## cubic Ba3Rh4Sn4 (I-43m)
r2SCAN meta-GGA results
shear modulus: 33.6 GPa
Young's modulus: 88.0 GPa
Poisson ratio: 0.31
density: 7.65 g/cm³
hydrostatic bulk modulus: 76.3 GPa
universal anisotropy index: 0.00

## trigonal Sr2Cu3 (P-3m1)
r2SCAN+rVV10 results
shear modulus: 16.4 GPa
Young's modulus: 42.8 GPa
Poisson ratio: 0.30
density: 4.59 g/cm³
hydrostatic bulk modulus: 33.7 GPa
universal anisotropy index: 2.3

## Ca2Pd3AuGa4 (P-4m2)
r2SCAN meta-GGA results
shear modulus: 13.9 GPa
Young's modulus: 39.8 GPa
Poisson ratio: 0.43
density: 7.56 g/cm³
hydrostatic bulk modulus: 84.6 GPa
universal anisotropy index: 3.8

## rhombohedral LaAl3Ge3 (R-3)
r2SCAN meta-GGA results
shear modulus: 41.8 GPa
Young's modulus: 103 GPa
Poisson ratio: 0.23
density: 4.41 g/cm³
hydrostatic bulk modulus: 63.1 GPa
universal anisotropy index: 0.38